compound	case	theory	remark	¹¹⁵In nuclear quadrupole coupling constant (C_Q) [MHz]	electric field gradient asymmetry parameter
amorphous InGaZnO4	In atom (with a share of the trapped electrons; neighbours O at 2.10, 2.23, 2.25, 2.36 and 2.44 Å; nearest metal In at 2.79 Å; 5.1 Å from the defect) at interstitial H (charge -1; as a hydroxyl; nearest metals Zn at 2.4 Å, Ga at 2.5 Å, Ga at 2.5 Å, In at 2.7 Å and Zn at 3.2 Å)	DFT (r2SCAN)	such values missed their lab check, which had only other elements; a learned potential made the glass; metals trap two of the electrons, and in HSE06 such forms are almost never as stable as charge +1; includes a lasting rearrangement of the glass	-287	0.79